Sr2Cu3ZnAl4 [P-4m2] by DFT (r2SCAN) → density of electronic states at εF 0.46 per eV per atom
La₂RhPd₃Ge₄ [No. 115] by DFT (r2SCAN) → density of electronic states at εF 0.55 per eV per atom
CaLa₂Mg [No. 123] by DFT (r2SCAN) → density of electronic states at εF 0.96 per eV per atom
LaRhCu [No. 187] by DFT (r2SCAN) → density of electronic states at εF 0.56 per eV per atom
Cu₆Zn₃Al [No. 11] by DFT (r2SCAN) → density of electronic states at εF 0.26 per eV per atom
YMgZr₂ [No. 99] by DFT (r2SCAN) → density of electronic states at εF 1.03 per eV per atom
ScAuZnGa [F-43m] by DFT (r2SCAN) → density of electronic states at εF 0.27 per eV per atom
MgPd4Cu3 [P4/mmm] by DFT (r2SCAN) → density of electronic states at εF 0.22 per eV per atom